α-cristobalite SiO2(101) with a single-silanol density of 4.9 nm⁻², reaction O-Si(NMe2)3* + NH3 → O-Si(NH2)(NMe2)2* + HNMe2 (co-reactant's ligand exchange; following O-H* + Si(NMe2)4 → O-Si(NMe2)3* + HNMe2; the grafted Si is bonded to one O of the surface), 1.63 nm² supercell; RPBE//r2SCAN+rVV10 (remark: r2SCAN+rVV10 missed its lab check on barriers; a higher saddle may lie on the way); activation energy E_a measured from the adsorbed state 1.81 eV; ΔE‡ relative to separated reactants 1.49 eV; E(TS) − E(adsorbed products) 1.99 eV
formation of CoCl* and Cl* from CoCl2* on the Al/Co-terminated CoAl(110) slab with CH3CH(CH2)CH3 preadsorbed at a surface density of 3.3 nm⁻², surface cell area 0.91 nm²; r2SCAN+rVV10//rev-vdW-DF2 (remark: this method puts whole depositions too far uphill; the energy of spin polarization is rev-vdW-DF2's; the slab's lower magnetic state isn't used; may be off by tenths of an eV, from the treatment of spin); energy change of the surface reaction, each species adsorbed on its own -1.04 eV
bare Cu2O(111), C atom (in C6H16NSi; bonded to 3 H and C; one of 4 alike) of reacted SiH3(NiPr2) (split into C6H16NSi (on Cu and O) and H (on Cu)), coverage 0.81 per nm²; r2SCAN on r2SCAN+rVV10 geometries (remark: another termination may be more stable; the surface is metastable, as it has a lower form; includes a rearrangement of the slab; other products may be lower); net Bader charge of the carbon atom in the ground state 0.03 e; q_Bader(C) with the core hole (hole charge included) -1.11 e; change in adsorbate Bader electron population from the ground state to the core-hole state (overestimates electron transfer) 0.15; difference between the highest and lowest initial-state C 1s shifts of like atoms 0.13 eV
gas-phase ion-pair formation e⁻ + GeMe3(dmp) → GeMe3⁻ + dmp⁺ (rearranged) + e⁻, dmp: 3-dimethylaminopropyl; ωB97M-V//ωB97X-D3(BJ) (remark: not checked against measurements); thermodynamic energy threshold E_thr at 0 K 7.06 eV
5-atom Bi cluster on Ru(0001) covered by a full monolayer of H in fcc hollow sites, unreacted on the surface; r2SCAN+rVV10 (remark: this method missed its lab check; a larger cell may hold a lower, longer shape); energy of the heaped or upright form relative to the flat-lying form 0.88 eV
BeTe (F-43m), in shear on (111) along [-1-12], other stresses relaxed; r2SCAN; true (Cauchy) shear stress when sheared by 1.4% 0.52 GPa; true (Cauchy) shear stress when sheared by 3.5% 1.32 GPa; true (Cauchy) shear stress when sheared by 7% 2.75 GPa; true (Cauchy) shear stress when sheared by 10.5% 4.26 GPa; true (Cauchy) shear stress when sheared by 14% 5.79 GPa; true (Cauchy) shear stress when sheared by 17.5% 7.29 GPa
monoclinic HfO2 (P21/c), W–Sc complex (W_Hf–Sc_Hf), charge 0, spin 1/2, about C1 symmetry, nucleus: Sc with 7 O at 2.05 to 2.31 Å, part of the defect, 3.26 Å from the atom with the most spin; PBEsol on HSE06 geometries (remark: transition-metal guests' couplings missed their lab check); isotropic ⁴⁵Sc hyperfine coupling constant A_iso 10.4 MHz; b(⁴⁵Sc) (where A_∥ = a + 2b) 1.08 MHz
β-phase Si3N4 (0001) surface with areal densities of 6.0 NH2/nm² and 6.0 NH/nm², band of the symmetric N-H stretch of weakly hydrogen-bonded NH2 bonded to Hf and Si (the higher in wavenumber of 2 such; one mode per cell) at the reacting site before the step N-HfCl(NH2)2* + NH3 → N-Hf(NH2)3* + HCl (earlier: HfCl4 binds at N-H and loses Cl as HCl, then NH3 replaces the grafted group's Cl with NH2, releasing HCl (twice)), cell area 1.5 nm²; rev-vdW-DF2 (remark: not checked against measurements); IR band intensity per simulation cell (electric field along the surface normal) 0.0 km/mol
ZnTe (space group F-43m) doped with 5.6×10²⁰ cm⁻³ Br occupying 3.12% of the Te sublattice, periodically repeated neutral impurity, at the pure host's r2SCAN+rVV10 lattice constants, SOC not included; LAK on r2SCAN geometries (remark: not checked against measurements); doped-to-undoped band velocity ratio at the Fermi surface, corrected for supercell band folding 1; retained spectral weight (unfolded band, Fermi surface) 96 %; projection of the band onto Br atoms at the Fermi surface 3.5 %; band weight on replaced host atom (undoped, at FS) 1.4 %
the transition state of the gas-phase silylation Pt(acac)2 + SiH2Cl2 → Pt(SiHCl2)(acac) + Hacac, singlet path, step 2 of 2; Hacac: acetylacetone (enol), acac: acetylacetonate; ωB97X-D3(BJ); Pt-O bond length (bond that breaks during the reaction) 1.98 angstrom; Mayer bond order of the Pt–O bond broken in the reaction 0.70; H-Si bond length (bond that breaks during the reaction) 2.05 angstrom; Mayer bond order of the H–Si bond broken in the reaction 0.21; separation of the platinum and silicon atoms between which the reaction forms a bond 2.26 angstrom; MBO(Pt–Si) for the bond formed during the reaction 0.98
pristine Co(0001), surface Co atom (bonded to 9 Co, and to O of the adsorbate; 0.1 Å above the adsorbate-free surface's top heavy atom; one of 4 alike) beside the adsorbed product of the step O2 → O* + O* (O2 dissociates at its O-O bond), at a coverage of 1.19/nm²; r2SCAN ΔSCF on r2SCAN+rVV10 geometries (remark: its calibration, in a metal, may not carry over; the product may have lower forms; about the mean of a spin-split line); Co 2p3/2 binding energy (referenced to the Fermi level, calibrated to one measured line) 778.48 eV
θ-Al2O3, vacancy–N complex (V_Al–N_O), charge +1, spin 1/2, on the Al site with 4 O at a mean 1.77 Å and the O site with 3 Al at a mean 1.83 Å, about C1 symmetry, nucleus: Al with 6 O at 1.83 to 2.07 Å, 3.12 Å from the atom with the most spin; r2SCAN on HSE06 geometries; ²⁷Al C_Q 7.45 MHz; spin-up minus spin-down electron count in the atom's Voronoi cell 0.011 electrons
BaF2 (Fm-3m), fluorite structure, uniaxial tension along [100], all other stress components relaxed; r2SCAN; energy relative to the unstrained structure at 1% tensile strain 0.4 meV/atom; energy relative to the unstrained structure at 2.5% tensile strain 2.5 meV/atom; energy relative to the unstrained structure at 5% tensile strain 10.0 meV/atom; energy relative to the unstrained structure at 7.5% tensile strain 22.6 meV/atom; energy relative to the unstrained structure at 10% tensile strain 40.3 meV/atom; energy relative to the unstrained structure at 12.5% tensile strain 63.3 meV/atom
gas-phase formation of ScH3 and HCl from ScH2Cl and H2 by protonolysis; collision-limit rate theory on ωB97M-V//ωB97X-D3(BJ) (remark: this method missed its lab check on rates; no saddle was found, and the real rate may be far lower); log10 rate constant (upper bound, cm3 molecule-1 s-1, 100 °C, high-P limit) -39.0; log10 rate constant (upper bound, cm3 molecule-1 s-1, 200 °C, high-P limit) -32.6; log10 rate constant (upper bound, cm3 molecule-1 s-1, 300 °C, high-P limit) -28.4; log10 rate constant (upper bound, cm3 molecule-1 s-1, 400 °C, high-P limit) -25.5
amorphous In-Ga-Zn oxide (In:Ga:Zn = 3:1:2), O atom (bonded to 3 In and 1 Zn; 3.02 Å from the defect) at an O vacancy (charge 0; the missing O was bonded to 4 In; nearest metals In at 2.0 Å, In at 2.1 Å, In at 2.2 Å, In at 2.6 Å and Ga at 3.5 Å); LAK on r2SCAN geometries (remark: such values missed their lab check; a learned potential made the glass; includes a lasting rearrangement of the glass; the sign means little, as η is near 1); ¹⁷O quadrupole coupling C_Q (eQV_zz/h) 2.47 MHz
C-type Sc2O3, vacancy–Al complex (V_Sc–Al_Sc), lowest-energy structure on the migration pathway; PBEsol (remark: a rival form or path lies close; the pair may not be bound; not checked against measurements); defect relaxation volume in charge state -3 at E_F = E_VBM 2.5 Å^3; trace of the relaxation volume tensor for q = -3, E_F at the CBM -0.4 Å^3
the reaction Ni(tmeda)Cl* → Ni(tmeda)* + Cl* on Si-terminated NiSi2(111), tmeda: tetramethylethylenediamine; harmonic transition-state theory on rev-vdW-DF2 (remark: this method missed its lab check on barriers); lg(k_fwd/s⁻¹) at 200 °C 10.2; lg(k_fwd/s⁻¹) at 300 °C 10.7; lg(k_fwd/s⁻¹) at 400 °C 11.0; base-10 logarithm of the per-site reverse rate constant in s⁻¹ at 300 °C and unit coverages 6.2
4H-SiC (P63mc), Ca on Si's site, 4H polytype, quasi-cubic (k) Si site, charge +1, 3 unpaired electrons; r2SCAN + T-matrix (remark: not checked against measurements; the defect's scattering is probably a little low; a charged defect's resonance can depend on the cell's size; leaves out scattering by the defect's spin or reorientation); lowest phonon scattering resonance frequency (sharp or broad) from phase-shift analysis 4.0 THz
IrSi (Pnma), isolated [001] nanowire with a diameter of 1.07 nm, made, Ir20Si20 per period, 40 atoms in total; r2SCAN; N(E_F) 0.416 states/(eV atom)
vapor-phase reaction of the amidinate Ir(Me-amd)(CO)2 with H2O yielding IrH(Me-amd)(OH)(CO)2, Me-amd: N,N'-dimethylacetamidinate; transition-state theory with Eckart tunneling on ωB97M-V//ωB97X-D3(BJ) (remark: this method missed its lab check on rates; may be far slower at low pressure); log10(k_∞/cm³ molecule⁻¹ s⁻¹) at 100 °C -35.2; log10(k_∞/cm³ molecule⁻¹ s⁻¹) at 200 °C -30.8; log10(k_∞/cm³ molecule⁻¹ s⁻¹) at 300 °C -27.7; log10(k_∞/cm³ molecule⁻¹ s⁻¹) at 400 °C -25.6
clean (10-10) face of GaN, reaction AlCl3(g) → AlCl2* + Cl* (dissociative adsorption; AlCl2 goes to the N atom and Cl to the Ga atom) at two top atoms that face each other across a trough (bare Ga and bare N), 1.32 nm² surface cell; HSE06-D3(BJ)//r2SCAN+rVV10 (remark: r2SCAN+rVV10 missed its lab check on barriers); E_a from the adsorbed state 0.24 eV; apparent activation energy (TS relative to the separated reactants) -3.46 eV; reverse barrier from an intermediate 0.17 eV
reaction Ni(CH2CHCH2)(Cp)* → Ni(CH2CHCH)(Cp)* + H* on Ni-terminated δ-Ni2Si(100) (axes b < a < c); r2SCAN+rVV10//rev-vdW-DF2 (remark: the same calculation in rev-vdW-DF2 missed its lab check; an adsorbate's ring lies on the surface, and has nearly left its metal); E_a from the adsorbed reactant 0.44 eV
MoF6 adsorbed on hydroxylated bixbyite In2O3(111) with 3.4 × 10¹⁴ bridging OH per cm², associative (non-dissociative) adsorption at 0.56 nm⁻²; r2SCAN+rVV10 (remark: at best metastable, as a reacted form is lower in r2SCAN+rVV10; a bond of the surface opens); E_def(surface) 2.19 eV; adsorbate strain energy (distortion/interaction analysis) 3.65 eV; E_int between the deformed adsorbate and surface -8.04 eV; change in nonlocal dispersion energy on adsorption -0.44 eV
COOH/Ir(100); RPBE//rev-vdW-DF2 (remark: the same calculation in rev-vdW-DF2 missed its lab check); formation energy taking H2O(g), CH4(g) and H2(g) as reference states 1.65 eV